* LiCo2Sn (Fm-3m): MACE-MPA-0 (machine-learned potential) longitudinal acoustic velocity (polycrystalline average) 4.746 km s⁻¹, transverse wave speed cT in a polycrystalline solid 2.612 km s⁻¹, θD^el 366.5 K
* intermetallic CePdSn (F4̄3m): MACE-MPA-0 (machine-learned potential) longitudinal acoustic velocity (polycrystalline average) 3.899 km s⁻¹, transverse wave speed cT in a polycrystalline solid 2.015 km s⁻¹, θD^el 227.1 K